L10 FePd, ISPIN = 1 by WC (remark: doubtful: it includes the strain energy of another functional's geometry) => energy relative to the ferromagnetic start 723.2 meV per Fe atom
Fe4SrZr (space group F-43m, No. 216), ISPIN = 1 by DFT (PBEsol) (remark: doubtful: it includes the strain energy of another functional's geometry) => energy relative to the ferromagnetic start 191.3 meV per Fe atom
Fe2Se4Zn (space group Fd-3m, No. 227), AFM stacking of FM (001) layers by DFT (PBEsol) (remark: doubtful: it includes the strain energy of another functional's geometry) => energy relative to the ferromagnetic start -15.69 meV per Fe atom
FeNbO2Se2 (space group P2/m, No. 10), ISPIN = 1 by DFT (r2SCAN) (remark: doubtful: it includes the strain energy of another functional's geometry) => energy relative to the ferromagnetic start 934.8 meV per Fe atom